Computed values

r²SCAN predicts that non-crystalline Al₀.₅₅Si₀.₂₆B₀.₁₉O₁.₆₃ (remark: a learned potential made the glass) has a static dielectric constant of 6.233.

r2SCAN+rVV10 gives non-crystalline Ge₃₆Se₃₆Te₂₈ (remark: a learned potential made the glass) a harmonic heat capacity (500 K) of 0.272 J/(g K) and a harmonic heat capacity (600 K) of 0.273 J/(g K).

a learned potential gives non-crystalline Ge₁₉Sb₅Se₉.₁Te₆₆.₉ a density of 5.328 g/cm³, a number density of 28.541 atoms/nm³ and a mean coordination of 2.625.

r²SCAN gives amorphous Al94Hf6 oxide (remark: a learned potential made the glass) a static dielectric constant of 8.977.

r2SCAN+rVV10 predicts that non-crystalline Al₀.₃₄Ba₀.₃La₀.₂₈Si₀.₀₈O₁.₃₉ (remark: a learned potential made the glass; this method failed its lab check; its conductivities tend to be low) has a Allen-Feldman thermal conductivity (600 K) of 0.660 W/(m K).

r²SCAN predicts that a-B₁₂Co₅₇Nb₁₅P₁₆ (remark: a learned potential made the glass) has a density of 7.94 g/cm³.

r2SCAN+rVV10 predicts that non-crystalline Al₀.₅₄Ca₀.₄₆O₁.₂₇ (remark: a learned potential made the glass) has a density of 2.964 g/cm³, a Young's modulus of 90.732 GPa, a mean coordination of the cations of 5.011, a mean bond length of 2.112 Å and a formation energy of -3.262 eV/atom.

HSE06 predicts that an O self-interstitial in non-crystalline O₀.₇₁₄₃Nb₀.₂₈₅₇ (site-to-site average) (remark: this method failed its lab check; a learned potential made the glass) has a transition level above valence band (+1/0) of 1.71 eV, a transition level below conduction band (+1/0) of 2.60 eV, a transition level above valence band (0/-1) of 2.65 eV, a transition level below conduction band (0/-1) of 1.66 eV, a transition level above valence band (-1/-2) of 1.39 eV and a transition level below conduction band (-1/-2) of 2.92 eV.

HSE06 predicts that a Co dopant on a W site in non-crystalline O₀.₇₅W₀.₂₅ (remark: this method failed its lab check; a learned potential made the glass) has a standard deviation over sites of the transition level above valence band (0/-4) of 0.45 eV.

r2SCAN+rVV10 predicts that amorphous Ge28.7Ti4.7O66.7 (remark: a learned potential made the glass) has a density of 3.56 g/cm³.

r2SCAN+rVV10 gives non-crystalline Ge₄₈Se₄₀Te₁₂ (remark: a learned potential made the glass) a mean Born charge (Ge) of 2.14 e, a mean Born charge (Se) of -2.04 e and a mean Born charge (Te) of -1.72 e.

HSE06 gives non-crystalline SiSrOxNy (Si:Sr = 60:40, O:N = 63:37) (remark: a learned potential made the glass) a calculated gap with tail states of 3.960 eV.

r2SCAN+rVV10 gives non-crystalline As₂₁Ge₃₀Se₄₉ (remark: a learned potential made the glass; this method failed its lab check; its conductivities tend to be low) a Allen-Feldman thermal conductivity at 300 K of 0.171 W/(m K) and a thermal diffusivity at 300 K of 0.123 mm²/s.

r²SCAN gives amorphous P13S63Se24 (remark: a learned potential made the glass) a static dielectric constant of 5.753.

r2SCAN with HSE06's shift predicts that non-crystalline Hf₀.₅₆Si₀.₃₉Y₀.₀₅O₁.₉₇₅ (remark: a learned potential made the glass) has a calculated Tauc gap of 5.795 eV and a refractive index at 633 nm of 1.867.

r2SCAN with HSE06's shift predicts that non-crystalline S₅₆Si₁₄Te₃₀ (remark: a learned potential made the glass) has a refractive index at 1550 nm of 2.901.